DFT results

The (100) surface of La2MgNi2 (P4/mbm) (ending in Mg over Ni) was studied in r2SCAN, where its work function φ equals 3.26 eV.
Heusler Co2VAl (110) (outermost layer Co2VAl, subsurface Co2VAl) was studied in r2SCAN, where its work function φ equals 4.78 eV.